Computed values

AsNaSSe in No. 9 / r2SCAN+rVV10 / net magnetic moment μ 0.00 Bohr magnetons per atom